Task: estimate the rVV10 result for Ni substituting for Pt in IrPtGe in F-43m (1 in 8).
Answer: D(E) averaged from about 0.4 eV below to about 0.4 eV above EF 0.359 states/eV per atom

Task: estimate the r2SCAN+SOC result for a neutral C-site vacancy (site 2 of 2) in Zr8In2C3N3 in P-3m1 (48 atoms/cell).
Answer: D(E) averaged from about 0.4 eV below to about 0.4 eV above EF 0.316 states/eV per atom

Task: estimate the optB86b-vdW result for YbMgSi in Pnma.
Answer: D(E) averaged from about 0.4 eV below to about 0.4 eV above EF 0.159 states/eV per atom

Q: What does DFT (PBEsol) give for BaAu2GaGe in Cmme?
A: The D(E) averaged from about 0.4 eV below to about 0.4 eV above EF is 0.495 states/eV per atom.